Simulation summary

the gas-phase reaction Ta(NEt)H3 → Ta(NEt)H2 + H / PBE0-D3(BJ) / r(Ta-H), leaving ligand, reactant geometry: 1.781 Å / total WMBO to the leaving ligand: 0.87 / compliance-based force constant of the bond that breaks: 194 N/m / sum of Bader atomic charges over the leaving ligand in the reactant: -0.51 e / electronic bond dissociation energy without fragment relaxation: 341 kJ/mol
gas-phase reaction TaH → Ta + H / PBE0-D3(BJ) (remark: spin-orbit coupling is treated only roughly; a ground state's spin is unsure) / r(Ta-H), leaving ligand, reactant geometry: 1.738 Å / total WMBO to the leaving ligand: 0.95 / compliance-based force constant of the bond that breaks: 204 N/m / sum of Bader atomic charges over the leaving ligand in the reactant: -0.45 e / electronic bond dissociation energy without fragment relaxation: 247 kJ/mol